First-principles data

Q: What does r2SCAN+rVV10 give for SbSe₂ (P-3m1, no. 164)?
A: The K0 is 32 GPa.

Task: estimate the r2SCAN+U result for MgMo₂O₇ (magnesium dimolybdate) (C2/c, no. 15).
Answer: calculated density 2.63 g/cm³ and decomposition energy (negative if stable) 45 meV atom⁻¹

Task: estimate the r²SCAN result for the (20-1) surface of Cs2BaW2O8 (C2/c).
Answer: E_surf 0.26 J/m^2

Q: What does r2SCAN+U give for Zn₂Pd₃O₈ (R-3m, no. 166) (no spin)?
A: The computed electronic band gap is 0.41 eV.